{"formula": "ordered Hf0.25Zr0.75P", "sg": "P3m1", "case": "neutral vacancy on the zirconium sublattice (site 3 of 3), 32-atom cell, from the pure elements", "xc": "PET-MAD-S 1.6 (machine-learned potential)", "formation energy [eV]": 3.57}
{"formula": "PdSnF6", "sg": "R-3", "case": "Pb substituting for Sn, 1 in 4", "xc": "PBEsol", "density of states within about 0.4 eV of the Fermi level [states/eV per atom]": 0.365}
{"formula": "V3Te2", "sg": "I4/mmm", "case": "isolated sheet, 1 layer", "xc": "HSE06+D3(BJ)", "remark": "doubtful: it includes the strain energy of another functional's geometry", "formation energy [eV per atom]": -0.10}
{"formula": "ordered Sc0.75In0.25N", "sg": "C2/c", "xc": "PBEsol", "hole mass (harmonic mean over directions) [m_e]": 0.567}
{"formula": "VCr2Mn(1 1 0) slab", "sg": "F-43m", "case": "10.0 Å film", "xc": "WC", "remark": "doubtful: the run may have ended in a false, metastable or unconverged electronic or spin state", "net magnetic moment [μB per atom]": 0.62}
{"formula": "Mo2Ni", "sg": "I4/mcm", "xc": "EAM (force field)", "lowest optical phonon at the zone centre (negative if imaginary) [cm⁻¹]": 152.0}
{"formula": "Nb4RhPt3", "sg": "P4/mmm", "xc": "rev-vdW-DF2", "remark": "doubtful: it includes the strain energy of another functional's geometry", "formation energy [eV per atom]": -0.63}
{"formula": "RuIrS4", "sg": "P2_1/c", "xc": "PBEsol", "calculated band gap [eV]": 0.00}